Simulation summary

According to r2SCAN meta-GGA, Sb substituting for Si at the coincidence interface of Pnma NiSi(010) with Ta-terminated WC-type TaN(0001) (substituting on the most open Si site, one solute atom per 1.42 nm², matched at 5:19 surface cells, rotated by 7.4°, TaN strained by 3.5% and -3%) (remark: not checked against measurements; an idealized interface, with no sites tried inside the TaN) has a segregation energy from a substitutional site in bulk NiSi (negative if bound) of -0.36 eV.
At the DD-r²SCAN level, a Mg–Si defect pair (Mg_{Si}–Si_{C}) in 4H-SiC (on the hexagonal site of Si and the quasi-cubic site of C, net spin 2 μB at charge +2 and 1 μB at charge +1, in a metastable form at charge +2) (remark: it has rearranged away from the named sites; one charge is never the lowest (negative U)) shows a mass-weighted displacement ΔQ between the charge states (+2/+1) of 2.39 amu^½ Å and a largest displacement of an atom between the charge states (+2/+1) of 0.33 Å.
According to r2SCAN meta-GGA, C at the Mo/β-Si3N4 coincidence phase boundary, (110) plane of Mo against (0001) plane of β-Si3N4 (one solute atom per 1.05 nm², matched at 15:2 surface cells, rotated by 19.5°, Si3N4 strained by 3.6% and 1.5%) (remark: not checked against measurements; an idealized interface, with no sites tried inside the Si3N4; a lower structure may exist; the fracture surfaces are metastable; the parted face has a broken bond, near which the guest sits; includes a transfer of charge that parted faces wouldn't have) has a free-surface segregation energy from an interstitial site in bulk Mo (negative if bound) (solute on the Si3N4 fracture surface) of -1.19 eV.
At the r²SCAN on HSE06 geometries level, a Ti–vacancy defect pair (Ti_{Hf}–V_{Hf}) in HfSiO4 (I41/amd) (charge -1, spin 1/2, about C1 symmetry, nucleus: Hf with 8 O at 1.97 to 2.36 Å, 2.36 Å from the atom with the most spin) (remark: this charge is never the stable one) shows a net spin on the atom (in its Voronoi cell) of -0.008 electrons.
According to rev-vdW-DF2, cyclo[CCCHCHCH] adsorbed on Al/Cu-terminated θ-CuAl2(101) (remark: this method missed its lab check) has a formation energy (against CH4(g) and H2(g)) of 6.24 eV.
According to r²SCAN on r²SCAN+rVV10 geometries, a C atom (bonded to H, 2 C and Ru; one of 4 alike) of intact adsorbed Ru(EtCp)2 on NiSi(010) (clean surface, Pnma indexing, b = shortest axis) (coverage 0.44 per nm²) (remark: the thin slab distorts; the surface is metastable, as it has a lower form; partly dissociated, with a bond stretched by over 18%) has a Bader charge of C (ground state) of -0.20 e, a Bader charge of C (with the core hole, counting its charge) of -1.25 e, an adsorbate's gain of Bader electrons with the core hole (which overstates the charge transfer) of 0.72 and a range of the initial-state C 1s shifts over the like atoms (highest less lowest) of 0.07 eV.
According to r²SCAN on HSE06 geometries, a Be–Mg defect pair (Be_{Ga}–Mg_{Ga}) in wurtzite GaN (P63mc) (charge -1, spin 1/2, about C1 symmetry, nucleus: N with 1 Be at 1.83 Å and 3 Ga at 1.94 to 1.96 Å, 2.79 Å from the atom with the most spin) (remark: in a test radical the isotropic part was over 25% off the all-electron value) has an isotropic ¹⁴N hyperfine coupling a of 15.5 MHz and an axial ¹⁴N hyperfine coupling b (A∥ = a + 2b) of 6.11 MHz.
At the ωB97M-V/SMD//B3LYP-D4 level, Si–N bond cleavage by aqueous HF2⁻ in the silicon nitride cluster model Si(NH2)3-NH2 (6 further explicit waters, etchant at 1 mol/L, associative path) (remark: this method missed its lab check) shows a Gibbs energy of the reactant complex relative to the separated reactants (25 °C) of 0.7 kJ/mol, a Gibbs energy of the first transition state relative to the separated reactants (Si-F forms, 25 °C) of 20.3 kJ/mol, a Gibbs energy of the intermediate relative to the separated reactants (adduct, 25 °C) of -33.2 kJ/mol, a Gibbs energy of the second transition state relative to the separated reactants (Si-N breaks, 25 °C) of -10.5 kJ/mol and a Gibbs energy of the product complex relative to the separated reactants (25 °C) of -47.9 kJ/mol.
According to r²SCAN+rVV10, the band of the Hf-N stretch of N bonded to two C and Hf (mixed with the rock of CH3 bonded to C; one mode per cell) at the reacting site before the step O-Hf(NEtMe)(OH)2* + H2O → O-Hf(OH)3* + HNEtMe (earlier: Hf(NEtMe)4 binds at O-H and loses NEtMe as HNEtMe, then H2O replaces the grafted group's NEtMe with OH, releasing HNEtMe (twice)) on hydroxylated α-cristobalite SiO2(101) (single silanols, 4.9 OH/nm²) (1.6 nm² cell) has a mean length of the stretching bonds of 2.006 Å and a Cartesian force constant between the bond's two atoms (along the bond) of 19.7 eV/Å².
At the r²SCAN+rVV10 level, a Ge atom occupying a Mg lattice site in ordered Mg0.75Cd0.25Te (P-43m) (an ordered alloy) shows a unpaired electrons (charge +2) of 0.0, a unpaired electrons (charge +1) of 1, a unpaired electrons (charge 0) of 0.0 and a local moment on the Ge atom (charge +1, in its PAW sphere) of 0.13 μB.
According to r²SCAN+rVV10, the reaction SiMe3(NMe2) → SiMe3* + NMe2* (dissociative adsorption) on uncovered Ni(111) surface (0.83 nm² cell) (remark: not checked against measurements) has an adsorption energy before reaction (negative if bound) of -1.18 eV and a reaction energy (from the separated reactants to the product, at the best site found) of -1.40 eV.
According to HSE06 at r²SCAN's lattice, a C–F defect pair (C_{O}–F_{O}) in ferroelectric orthorhombic HfO2 (charge +1, at a 3-fold site of O, C1 symmetry, local vibrational mode: the only one, an asymmetric Hf-C-Hf stretch) (remark: its lab check passed, but had no case like this; the structure may be metastable in r2SCAN; may lie within the host's longitudinal optical band) has a harmonic wavenumber (96-site cell, one k-point) of 842 cm-1.
According to ωB97M-V/SMD//B3LYP-D4, the aqueous SiF3-NHCH3 + F⁻ reaction (Si–N cleavage, SiCN cluster model) (3 further explicit waters, etchant at 1 mol/L, associative path) (remark: this method missed its lab check) has an electronic energy of the fourth transition state relative to the separated reactants (Si-N breaks) of -113.4 kJ/mol and an electronic energy of the product complex relative to the separated reactants of -159.9 kJ/mol.
At the LAK on r²SCAN geometries level, a Ga atom (bonded to 4 O at 1.81 to 1.96 Å) in a-In-Ga-O (cation ratio In:Ga = 3:1) (defect-free, quenched sample 8) (remark: such values missed their lab check; a learned potential made the glass) shows a quadrupole coupling C_Q of ⁷¹Ga of 28.0 MHz.
At the r2SCAN meta-GGA level, a W atom occupying an Al lattice site in wurtzite AlN (P63mc) (net spin 3 μB at charge 0 and 4 μB at charge -1) (remark: the spin is unsure; such energies were too low in their lab check) shows a vertical emission energy if radiative (electron capture at charge 0) of 0.18 eV, a vertical photoionization energy (electron release from charge -1) of 1.82 eV, a vertical emission energy if radiative (hole capture at charge -1) of 3.08 eV and a vertical photoionization energy (hole release from charge 0) of 4.73 eV.
At the r²SCAN+rVV10 level, the band of the O-H stretch of hydrogen-bonded OH bonded to Ga and In (one mode per cell) at the reacting site before the step O-H* + O-AlCl2* → (O)2AlCl* + HCl (earlier: AlCl3 monomer binds at O-H and loses Cl as HCl) on amorphous InGaZnO4 with 6.9 OH per nm² (1.2 nm² cell) (remark: not checked against measurements; one small patch, and a learned potential made the glass; other bonds also changed, which the equation doesn't show) shows an infrared intensity (per cell, field normal to the surface) of 15 km/mol.
At the r²SCAN on HSE06 geometries level, an Os atom occupying an Al lattice site in alpha-Al2O3 (charge 0, spin 1/2, about C3 symmetry, nucleus: O with 4 Al at 1.84 to 1.99 Å, 4.39 Å from the atom with the most spin, mean of 3 alike) shows a quadrupole coupling eQVzz/h of ¹⁷O of 2.12 MHz and a net spin on the atom (in its Voronoi cell) of 0.002 electrons.
At the PBEsol + Landauer transport level, F solutes at the symmetric Σ3 (111)[1-10] tilt boundary in bcc W (interstitial, 1.44 solute atoms per nm²) (remark: the same calculation in r2SCAN missed its lab check on pure metals' clean boundaries; may not be converged) shows a specific resistance added to the clean boundary's of -0.14 fΩ m², a specific resistance of 1.27 fΩ m², a mean electron reflection probability of 54.2 % and a Landauer conductance per area of 0.4254 ×10¹⁵ S/m².
According to optB88-vdW//rev-vdW-DF2, the reaction cod* → cyclo[CCH2CH2CHCHCH2CH2CH]* + H* on Ir(100) (cod: 1,5-cyclooctadiene) (remark: not checked against measurements) has a reaction energy (each species adsorbed separately) of -0.10 eV.
According to TASK, an In vacancy near the interface of Al2O3 on As-terminated In0.5Ga0.5As(001) (5.4 Å into the In0.5Ga0.5As from interface 2, the lower As-terminated (001) face of In0.5Ga0.5As against Al2O3, at a site bonded to 4 As) (remark: one site in one model; shallow levels aren't counted; the defect moves or rebonds away from this site) has a stable charge with the Fermi level at the VBM of In0.5Ga0.5As of 1 e and a stable charge with the Fermi level at the CBM of In0.5Ga0.5As of -1 e.
At the DD-PBE0 on HSE06 geometries level, a Be–C defect pair (Be_{B}–C_{N}) in h-BN (at the measured lattice, charge 0, spin 1, about C2v symmetry, nucleus: B with 2 N at 1.42 to 1.44 Å and 1 C at 1.50 Å, 1.5 Å from the atom with the most spin, mean of 2 alike) (remark: the ground state is unsure) shows an isotropic ¹¹B hyperfine coupling a of -9.70 MHz, an axial ¹¹B hyperfine coupling b (A∥ = a + 2b) of 3.51 MHz, a quadrupole coupling eQVzz/h of ¹¹B of 3.86 MHz and a net spin on the atom (in its Voronoi cell) of 0.050 electrons.
At the r²SCAN+rVV10 level, the reaction TiCl4 → TiCl3* + Cl* (dissociative adsorption) on uncovered Re(0001) surface (1.05 nm² cell) (remark: other bonds change too) shows a zero-point correction to the reaction energy (from the separated reactants to the product) of 0.01 eV.
At the PBEsol on rescaled r²SCAN geometries level, diffusion of interstitial P in AlTi2C (P63/mmc) (remark: not checked against measurements) shows a migration barrier for diffusion in three dimensions (without zero-point energy) of 5.31 eV and a migration barrier for diffusion in three dimensions (with zero-point energy from r2SCAN) of 5.30 eV.
According to HSE06 on r²SCAN geometries, an O atom (bonded to 2 In and 2 Zn; 3.10 Å from the defect) at an O vacancy (charge 0; the missing O was bonded to 1 In and 2 Zn; nearest metals Zn at 1.4 Å, Zn at 1.7 Å, In at 1.9 Å, Zn at 3.4 Å and Zn at 3.5 Å) in a-In-Zn-O (cation ratio In:Zn = 1:1) (remark: such values missed their lab check; a learned potential made the glass) has a quadrupole coupling C_Q of ¹⁷O of 1.88 MHz.